Compound & System & Functional & Remark & ¹⁷O QCC (C_Q) [MHz] \\
\hline
amorphous In-Ga oxide (In:Ga = 1:2) & O atom (bonded to 1 In and 2 Ga at 1.84 to 2.16 Å) (the higher in coupling of 2 such), defect-free, quenched sample 5 & LAK on r2SCAN geometries & such values missed their lab check; a learned potential made the glass & 5.75 \\
amorphous ternary oxide containing indium and gallium in a mole ratio of 1 to 5 & O atom (bonded to 3 Ga; 3.33 Å from the defect) at interstitial H (charge +1; as a hydroxyl; nearest metals Ga at 2.5 Å, Ga at 2.6 Å, In at 2.8 Å, Ga at 2.8 Å and In at 2.9 Å) & LAK on r2SCAN geometries & such values missed their lab check; a learned potential made the glass & 5.28 \\